Q: What does r²SCAN give for Li2MgIn in Fm-3m?
A: The bandwidth of hyperbolic dispersion is 0.00 eV, the C* (CIE L*C*h) is 11, the CIELAB L* is 86, the CIELAB a* is -9, the CIELAB b* is -6 and the minimum principal-axis plasma energy ħω_p,min is 6.72 eV.

Task: estimate the r²SCAN result for TaAu4 in I4/m.
Answer: bandwidth of hyperbolic dispersion 0.00 eV, C* (CIE L*C*h) 3, CIELAB L* 75, CIELAB a* 3, CIELAB b* 0.0 and minimum principal-axis plasma energy ħω_p,min 4.15 eV